Simulation summary

YTaC₂ (space group R3̄m, No. 166) by r2SCAN, with independent particles → film's extinction coefficient k at 365 nm 1.66, film's refractive index n at 365 nm 2.24
Nd₄HgS₂ (space group R3̄m, No. 166) by r2SCAN, with independent particles → film's extinction coefficient k at 365 nm 1.52, film's refractive index n at 365 nm 1.81
Mg₇Ga (space group P6̄m2, No. 187) by r2SCAN, with independent particles → film's extinction coefficient k at 365 nm 3.42, film's refractive index n at 365 nm 0.37
LaRuSi₂ (space group P2₁/m, No. 11) by r2SCAN, with independent particles → film's extinction coefficient k at 365 nm 2.29, film's refractive index n at 365 nm 2.77
Fe₄Zn (space group Fmmm, No. 69) by r2SCAN, with independent particles → film's extinction coefficient k at 365 nm 2.62, film's refractive index n at 365 nm 2.60
Ba2Ir3O8 (space group C2/m) by r2SCAN with the gap of HSE06, with independent particles → film's extinction coefficient k at 365 nm 0.13, film's refractive index n at 365 nm 1.96
CaNi₄Sb₂ (space group I4/mcm, No. 140) by r2SCAN, with independent particles → film's extinction coefficient k at 365 nm 2.08, film's refractive index n at 365 nm 2.35
V3Co (space group Pm-3n) by r2SCAN+rVV10, with independent particles → film's extinction coefficient k at 365 nm 3.22, film's refractive index n at 365 nm 2.55